First-principles data

crystal	space group	case	method	work function [eV]
Sn2Sb	P-3m1	(01-11) surface	r²SCAN+rVV10	4.2
Hf₂N₂Cl	P3̄m1	(0001) slab	r²SCAN	3.9
CoOs₂P₆	P1̄	(001) slab, spin-restricted	r²SCAN	5.2
TaSi₂P₄	P6₃/mmc	(0001) slab	r²SCAN+D4	5.4
Pt₂Se₃S	P3̄m1	(101̄8) slab	r²SCAN+rVV10	5.8
BaHfSe₃	P6₃/mmc	(101̄0) slab	r²SCAN+rVV10	4.4
C15 ErPt₂	-	(110) slab	r²SCAN	4.1
Y₆Sc₇Te₈Se₆	R3̄	(31̄2̄4) slab	r²SCAN	2.9
Cu3Ga	P63/mmc	(0001) surface	r²SCAN	4.9
pyrite-type platinum dinitride	-	(100) slab	r²SCAN	4.9
Mg₂Ti₃C₂O₃	R3̄m	(0001) slab	r²SCAN	4.6
V₄NiB₄	Immm	(141) slab, spin-restricted	GGA-PBEsol	4.4
Li3Ag2F4	P-3m1	(01-16) surface	r²SCAN	4.9
Au₂Zn₃	Cmcm	(001) slab	r²SCAN+rVV10	4.8
Ti₂WRe₅	R3̄m	(101̄0) slab	r²SCAN	4.2
scandium nickel borocarbide	I4/mmm	(112) slab, spin-restricted	r²SCAN	4.5
Nb3W	Immm	(112) surface	r²SCAN	4.6
Mo₃Tc₄RuAl₂	P4/mmm	(111) slab	GGA-PBEsol	4.6
CoTe3	Pnnm	(100) surface, no spin	r²SCAN+rVV10	4.7
NiAlSi	Cmce	(111) slab, spin-restricted	r²SCAN	4.5
ErHg₂	P6/mmm	(101̄2) slab	r²SCAN	3.5
Sc2WOs3	P63/mmc	(10-10) surface	LDA	4.1
Ta₃W₄B₂	Cmmm	(081) slab	r²SCAN	4.8
Mg₃GaN	Pm3̄m	(221) slab	GGA-PBEsol	3.6
Ba₃MgTe₂S₃	P6̄2m	(101̄0) slab	r²SCAN+rVV10	3.6
Li3Pd4Al	Im-3m	(211) surface	GGA-PBEsol	3.8
Ba4CuGaN4	Cmmm	(100) surface	r²SCAN+rVV10	2.1
HfTaCo	P4/mbm	(101) slab, spin-restricted	r²SCAN	4.1
1T-germanium ditelluride	P3̄m1	(112̄0) slab	r²SCAN+D4	4.9
TaNbSi₄P₈	Pm	(001) slab	r²SCAN+D4	5.5
CrNiSb2	P-3m1	(10-10) surface	r²SCAN	4.7
SrAgAl₄Si₂	R3̄m	(0001) slab	r²SCAN	2.1